Computed values

BN (space group F-43m), +1.2% uniaxial strain along [111]
functional: r2SCAN
unit cell dimension a: 3.626 Å
calculated density: 3.459 g/cm3
average nearest-neighbor distance: 1.565 Å
shortest bond length from N to its first coordination sphere: 1.565 Å
maximum distance from N to its first-shell neighbors: 1.583 Å
mean strain normal to the load axis: -0.084 %
lab value: unstrained BN (c-BN, F-43m): density 3.487 g/cm³ (298 K); unstrained BN (zincblende, F-43m): a = 3.62 Å (298 K)

VTiTaN3 (space group P-6)
functional: PBEsol
D(E) averaged from about 0.2 eV below to about 0.2 eV above EF: 0.256 states/eV per atom
isotropic shear modulus μ (Hill approximation): 165.8 GPa
isotropic Young's modulus in the Voigt–Reuss–Hill (VRH) scheme: 418.4 GPa
stiffness matrix element C11: 507.6 GPa
stiffness matrix element C12: 220.8 GPa
stiffness matrix element C13: 130.6 GPa

Cd2Mg2S3Se (space group P3m1)
functional: GLLB-SC
electron effective mass: 0.21 m₀

TlLiCl2 (space group Cmcm), (010)-plane biaxial strain: +3%
functional: SOGGA
calculated VBM–CBM gap: 3.33 eV